DFT results

[r2SCAN+rVV10] Ga-doped BaTiO3 perovskite with 1 Ga on Ti sites and 1 interstitial hydrogen per 8 f.u., lowest-energy config. found, stress = 0, SG P1, pseudocubic a ≤ b ≤ c (remark: this method missed its lab check; the cell is polar, so this may be a frozen ferroelectric's response): soft-mode wavenumber along a = 79 cm^-1, soft-mode frequency along the b axis = 174 cm^-1, soft-mode frequency along the c axis = 266 cm^-1, fractional soft-mode contribution to ε_ion along a = 0.62, Δε_soft/ε_ion along b = 0.19, c-axis soft-mode contribution normalized to the c-axis ionic dielectric constant = 0.16
[r2SCAN+rVV10] Sr5Ti4O13 in the Ruddlesden-Popper structure with 4 substitutional Ba on the Sr sublattice per 2-formula-unit cell, lowest arrangement found, stress-free, space group Fmm2, the ideal Ruddlesden-Popper cell's axes a ≤ b (remark: this method missed its lab check; functionals disagree on how polar it is; the cell is polar, so this may be a frozen ferroelectric's response): soft-mode wavenumber along a = 92 cm^-1, soft-mode frequency along the b axis = 92 cm^-1, soft-mode frequency along the c axis = 209 cm^-1, fractional soft-mode contribution to ε_ion along a = 0.42, Δε_soft/ε_ion along b = 0.42, c-axis soft-mode contribution normalized to the c-axis ionic dielectric constant = 0.56
[DFT-PBEsol] Ga-doped SrZrO3 perovskite with 1 Ga on Zr sites and 1 interstitial hydrogen per 8 f.u., lowest-energy config. found, stress = 0, SG P1, pseudocubic a ≤ b ≤ c (remark: the same calculation in r2SCAN+rVV10 missed its lab check; the cell is polar, so this may be a frozen ferroelectric's response): soft-mode wavenumber along a = 197 cm^-1, soft-mode frequency along the b axis = 194 cm^-1, soft-mode frequency along the c axis = 116 cm^-1, fractional soft-mode contribution to ε_ion along a = 0.11, Δε_soft/ε_ion along b = 0.15, c-axis soft-mode contribution normalized to the c-axis ionic dielectric constant = 0.11
[DFT-PBEsol] perovskite SrZrO3 with 1 Sr replaced by Cd in a supercell of 8 formula units, zero-stress equilibrium, Pm structure, pseudocubic a ≤ b ≤ c (remark: the same calculation in r2SCAN+rVV10 missed its lab check; the cell is polar, so this may be a frozen ferroelectric's response): soft-mode wavenumber along a = 143 cm^-1, soft-mode frequency along the b axis = 210 cm^-1, soft-mode frequency along the c axis = 203 cm^-1, fractional soft-mode contribution to ε_ion along a = 0.10, Δε_soft/ε_ion along b = 0.28, c-axis soft-mode contribution normalized to the c-axis ionic dielectric constant = 0.11
[DFT (LDA)] 16-formula-unit anatase TiO2 cell containing 1 substitutional In_Ti and 1 interstitial Li_i, most stable configuration found, fully relaxed cell, orthorhombic Pmm2, parent anatase axes with a ≤ b (remark: the same calculation in r2SCAN+rVV10 missed its lab check; functionals give different space groups; the cell is polar, so this may be a frozen ferroelectric's response): soft-mode wavenumber along a = 28 cm^-1, soft-mode frequency along the b axis = 55 cm^-1, soft-mode frequency along the c axis = 319 cm^-1, fractional soft-mode contribution to ε_ion along a = 0.76, Δε_soft/ε_ion along b = 0.31, c-axis soft-mode contribution normalized to the c-axis ionic dielectric constant = 0.27
[DFT (LDA)] anatase TiO2 with 2 Y for Ti and 1 Mo for Ti in 16 formula units, lowest arrangement found, stress-free, space group P1, the ideal anatase cell's axes a ≤ b (remark: the same calculation in r2SCAN+rVV10 missed its lab check; the cell is polar, so this may be a frozen ferroelectric's response): soft-mode wavenumber along a = 250 cm^-1, soft-mode frequency along the b axis = 249 cm^-1, soft-mode frequency along the c axis = 311 cm^-1, fractional soft-mode contribution to ε_ion along a = 0.33, Δε_soft/ε_ion along b = 0.41, c-axis soft-mode contribution normalized to the c-axis ionic dielectric constant = 0.20
[r2SCAN+rVV10] perovskite-phase SrTiO3 with Ba occupying 1 of the Sr sites and Hf occupying 1 of the Ti sites in 8 formula units, one quasi-random cell, stress-free, space group R3, pseudocubic axes a ≤ b ≤ c (remark: this method missed its lab check; the cell is polar, so this may be a frozen ferroelectric's response; omits the quantum motion that keeps real SrTiO3 non-polar): soft-mode wavenumber along a = 158 cm^-1, soft-mode frequency along the b axis = 158 cm^-1, soft-mode frequency along the c axis = 158 cm^-1, fractional soft-mode contribution to ε_ion along a = 0.14, Δε_soft/ε_ion along b = 0.14, c-axis soft-mode contribution normalized to the c-axis ionic dielectric constant = 0.14
[r2SCAN+rVV10] PbTiO3 perovskite, (111)-oriented film under -2% biaxial strain, space group P1, pseudocubic axes with a ≤ b ≤ c (remark: this method missed its lab check; functionals give different space groups; the cell is polar, so this may be a frozen ferroelectric's response; one mode may be slightly unstable; r2SCAN+rVV10 missed a lab check of how strain shifts anatase's soft mode): soft-mode wavenumber along a = 65 cm^-1, soft-mode frequency along the b axis = 65 cm^-1, soft-mode frequency along the c axis = 66 cm^-1, fractional soft-mode contribution to ε_ion along a = 0.40, Δε_soft/ε_ion along b = 0.61, c-axis soft-mode contribution normalized to the c-axis ionic dielectric constant = 0.63